HfWO4 [Cmmm] by r2SCAN => ρ 9.80 g/cm3, ΔE vs. competing phases 193 meV/atom, cohesive energy 7.05 eV per atom
ScIr₂O₆ [P4₂/mnm] by r2SCAN => ρ 8.75 g/cm3, ΔE vs. competing phases 20 meV/atom, cohesive energy 5.61 eV per atom, total density of states (TDOS) at E_F 0.40 per eV per atom
Ca₂ScNbO₆ [P2₁/c] by r2SCAN => formation enthalpy -3.43 eV per atom
ordered Hg₀.₄Cd₀.₄Zn₀.₂Se [I4̄m2] by HSE06 => theoretical direct band gap 0.78 eV
Ni₅Al₃ [Cmmm], (110) slab, nonmagnetic calculation by r2SCAN => work function 4.65 eV
IrSn₂ [Fm3̄m], (331) slab by r2SCAN => work function 4.53 eV
Ti₂Nb₃B₆ [Cmmm] by r2SCAN => magnetic moment 0.00 μ_B/atom
MoRu2 [Cmcm] by r2SCAN => incompressibility 310 GPa